Computed values

Ru(hfac)2(CO) adsorbed on Ru(0001), hfac: hexafluoroacetylacetonate by rev-vdW-DF2 => shortest bond from adsorbate Ru to surface Ru 2.74 Å, shortest bond from adsorbate O to surface Ru 2.09 Å, shortest bond from adsorbate C to surface Ru 2.19 Å, Ru-C bond length within the adsorbate 1.86 Å, longest C-O bond length within the adsorbate 1.42 Å, longest Ru-O bond length within the adsorbate 2.10 Å